Computed values

According to r²SCAN, CaIrSn (P-62m, No. 189) has a volume per atom of 21.4 Å³ per atom.
At the PET-OMat-S (machine-learned potential) level, InGa2As2Sb (Cm, No. 8) shows a volume per atom of 27.7 Å³ per atom.
According to EAM (force field), Cu2PdCo4Pt (P4/mmm) (remark: doubtful: it relaxed to a cell whose proportions differ from the given one's by over 8%) has a volume per atom of 12.1 Å³ per atom.
According to r²SCAN, Cu2ZnGa2S5 (Cm, No. 8) has a volume per atom of 18.8 Å³ per atom.